Crystal & Space group & Theory & ΔE$_{f}$ [eV/atom] \\
\hline
GdTiO$_{2}$S & P4/mmm & DFT-PBE & -2.44 \\
MgMn$_{2}$SbBi & P3m1 & DFT (LDA) & 0.29 \\